Co1 Mo2 Ni6 (space group C2/m)
functional: DFT-r2SCAN
states at the Fermi level: 0.99 per eV per atom

manganese metavanadate (MnV2O6) (space group P-31m)
functional: r2SCAN+U shifted to the HSE06 gap
calculated onset above band gap: 0.03 eV
onset of direct absorption at 10 per μm: 1.82 eV
direct absorption at 589 nm: 53 per μm
efficiency of an ideal solar cell 0.5 μm thick by direct absorption: 28.6 %

Na3Pa2TaN6 (space group C2/m)
functional: DFT-r2SCAN
nearest neighbours (Ta–N): 2.14 Å
nearest neighbours (Pa–N): 2.29 Å
nearest neighbours (Na–N): 2.55 Å

Al1 Cr2 S6 Sc1 (space group R3)
functional: DFT-r2SCAN
effective density of valence states at 300 K: 2.5e+19 per cm³
distance to the next valence band of its spin: 0.09 eV
distance to the valence top of the other spin: 0.16 eV

Rh2 Se1 (space group Cmcm)
functional: r2SCAN+rVV10
states at the Fermi level per eV per atom of its element (Rh 4d): 0.62
states at the Fermi level per eV per atom of its element (Se 4p): 0.12

Ba1 Bi2 F12 (space group P1)
functional: r2SCAN+rVV10
electron mass within layers: 1.2 m_e
electron density of states mass: 1.2 m_e
effective density of conduction states at 300 K: 3.5e+19 per cm³
distance to the next conduction band: 0.80 eV
hole mass: 24 m_e
hole mass within layers: 16 m_e

Y2 Zn3 (space group Immm)
functional: DFT-r2SCAN
interband ε2 (3 eV): 5.9
interband ε2 (5 eV): 7.6

VRuIr6 (space group P4/mmm)
functional: DFT-r2SCAN
elastic constant (C11): 693 GPa
elastic constant (C12): 140 GPa
elastic constant (C13): 241 GPa
elastic constant (C33): 592 GPa
elastic constant (C44): 273 GPa
elastic constant (C66): 183 GPa

Li1 Mg4 O12 V3 (space group I-42d)
functional: r2SCAN with spin–orbit coupling
valence spin splitting: 0.00 meV
conduction spin splitting: 0.00 meV

Ca1 Cl1 P1 Sr1 (space group P3m1)
functional: r2SCAN+rVV10
field gradient Vzz (Sr): 1.79 ×10²¹ V/m²
field gradient's asymmetry (Sr): 0.00
quadrupole coupling size (Sr): 13.2 MHz
highest NQR line (Sr): 2.20 MHz
field gradient Vzz (Ca): 0.96 ×10²¹ V/m²
field gradient's asymmetry (Ca): 0.00

Ce1 Np1 O6 Tl2 (space group Fm-3m)
functional: DFT-r2SCAN
formation energy: -2.55 eV per atom

Al2 Ga4 Zn3 (space group P3m1)
functional: DFT-r2SCAN
absorption of a small sphere in water (400 to 700 nm): 1.9 μm²/μm³
absorption of a small sphere in water (700 to 1350 nm): 0.57 μm²/μm³

LaAsSe3 (space group Pnma)
functional: DFT-r2SCAN
energy above hull: 78 meV/atom
cohesive energy: 4.06 eV/atom
density: 6.09 g/cm³

Fe1 O9 Sn2 Sr3 (space group P-3m1)
functional: r2SCAN+U
magnetisation: 0.24 T
spin polarisation at Fermi level: 100 %

Fe1 O8 Se2 Sr1 (space group P-1)
functional: r2SCAN+U
Curie temperature: 1.4 K
mean field temperature: 2.8 K
Curie Weiss temperature: 2.8 K
magnon bandwidth: 0.67 meV
spin wave stiffness: 0.78 meV Å²
exchange stiffness: 0.01 pJ/m

La3Zn2Si4 (space group C2/m)
functional: DFT-r2SCAN
volume: 22.0 Å³ per atom